crystal, space group, case, functional, remark, result
As₆BiCs₃Se₁₂, #147, -, r²SCAN, -, enthalpy of formation -0.54 eV per atom
Se₂SnTe₄Zn₅, #156, -, SCAN, doubtful: it includes the strain energy of another functional's geometry, enthalpy of formation -0.44 eV per atom
Cr₅TiTl₂, #115, -, OFR2, -, volume per atom 14.4 Å³ per atom
Au₂CrPd₆, #12, -, MACE-MPA-0 (machine-learned potential), not the ground state, GH 50.39 GPa; modulus of elasticity (Hill average) 135.6 GPa; VRH Poisson's ratio 0.345; isotropic aggregate VP 4.111 km/s; transverse sound velocity vt of the polycrystalline aggregate 2.001 km/s; Debye temperature from elastic constants 266.2 K
CdMnOS, #59, spins parallel, HSE, -, total magnetic moment per atom 1.19 μ_B/atom
dipotassium monoxide (K₂O), #62, -, HSE, -, theoretical direct band gap 3.671 eV; median optical transition energy 8.586 eV
Al₂CoFe, #123, P4/mmm order with 33% unlike pairs, GGA-PBEsol, -, "electronic density of states near the Fermi level (within about 0.4 eV) 0.772 states/eV per atom; spin polarization ratio near the Fermi energy -40.33 %; max. atomic spin moment ms 0.596 Bohr magnetons; magnetocrystalline anisotropy energy E_MCA (positive favors an easy axis) 0.000 meV atom⁻¹; MCA energy density (+ easy axis, − easy plane) -0.001 MJ/m³; orbital magnetic moment μL of the most magnetic species 0.031 Bohr magnetons"
Cd₆S₂SeTe₃, #156, -1.6% biaxial strain in the (10-10) plane, r²SCAN, -, volume per atom 30.3 Å³ per atom
Al₄As₄GaSb, #119, -, vdW-DF3-opt1, -, enthalpy of formation -0.38 eV per atom
hexagonal-diamond germanium, -, +4.5% biaxial strain in the (11-20) plane, MS-PBEl, doubtful: the result may have an error that comes from the set-up or the analysis, strain energy per atom 47.38 meV atom⁻¹
CoNi₂PtSi₄, #107, -, r²SCAN, -, single-crystal elastic constant C33 229.7 GPa; single-crystal elastic constant C44 59.02 GPa; VRH Poisson's ratio 0.328; isotropic aggregate VP 5.607 km/s; transverse sound velocity vt of the polycrystalline aggregate 2.840 km/s; Debye temperature from elastic constants 414.1 K
Ge₂HfO₈Zr, #12, -, GGA-PBEsol, without LO-TO splitting, highest-frequency Γ mode without LO–TO splitting 791 cm⁻¹
AgCoCuSn, #47, -, SG4, -, min. optical phonon freq. at Γ (imag. as negative) 83.43 cm⁻¹
CuGa₂Ti, #63, -, BEEF-vdW, -, enthalpy of formation -0.22 eV per atom
BaH₆MgSr, #156, -, HSE, -, theoretical direct band gap 4.005 eV; GH 34.50 GPa; modulus of elasticity (Hill average) 81.43 GPa; single-crystal elastic constant C11 93.02 GPa; single-crystal elastic constant C12 15.33 GPa; single-crystal elastic constant C13 21.47 GPa
RuSe₃Yb, #62, -, GGA-PBEsol, -, bulk modulus K 83 GPa